| formula | functional | remark | thermochemical threshold energy at 0 K [eV] |
|---|---|---|---|
| e + ScOCl → O + ScCl+ + 2e (dissociative ionization, gas phase) | PBE0-D3(BJ)//ωB97X-D3(BJ) | not checked against measurements | 13.37 |